La2Ni4InSn3 in P-4m2; DFT (r2SCAN); size of the In NMR quadrupolar coupling C$_Q$ 118 MHz; highest nuclear quadrupole resonance frequency of indium 19.7 MHz
Nb$_5$Ga$_2$Ge in #140; DFT (r2SCAN); size of the Ge NMR quadrupolar coupling C$_Q$ 49.0 MHz; highest nuclear quadrupole resonance frequency of germanium 8.16 MHz
KSnI$_2$Br in #11; r2SCAN+rVV10; size of the Br NMR quadrupolar coupling C$_Q$ 216 MHz; highest nuclear quadrupole resonance frequency of bromine 109 MHz
Sr$_2$Cu$_4$AsP$_3$ in #115; DFT (r2SCAN); size of the As NMR quadrupolar coupling C$_Q$ 155 MHz; highest nuclear quadrupole resonance frequency of arsenic 77.3 MHz
ZnVP2O7 in P-1; r2SCAN+U; size of the V NMR quadrupolar coupling C$_Q$ 2.65 MHz; highest nuclear quadrupole resonance frequency of vanadium 0.535 MHz
Hf$_2$VS$_4$ in #12; DFT (r2SCAN); size of the V NMR quadrupolar coupling C$_Q$ 2.26 MHz; highest nuclear quadrupole resonance frequency of vanadium 0.442 MHz
Cs$_3$La(AsO$_4$)$_2$ in #164; DFT (r2SCAN); size of the As NMR quadrupolar coupling C$_Q$ 44.4 MHz; highest nuclear quadrupole resonance frequency of arsenic 22.2 MHz
KTh$_2$Se$_6$ in #71; r2SCAN+rVV10; size of the Th NMR quadrupolar coupling C$_Q$ 891 MHz; highest nuclear quadrupole resonance frequency of thorium 265 MHz